DFT results

Compound; Case; Theory; Remark; Initial-state O 1s binding-energy shift (relative to its element's mean in the defect-free film) [eV]; Initial-state O 1s binding-energy shift (relative to the same atom without the defect) [eV]
InGaZnO4 in the amorphous state; "O atom (bonded to 3 In and 1 Ga; 3.80 Å from the defect) at an O vacancy (charge 0; the missing O was bonded to 1 In, 1 Ga and 1 Zn; nearest metals Ga at 1.8 Å, In at 2.1 Å, Zn at 2.4 Å, Ga at 2.8 Å and Ga at 3.2 Å)"; r²SCAN; "not checked against measurements; a learned potential made the glass; it may ionize in a larger cell; with the core hole its sign may differ"; 0.19; -0.06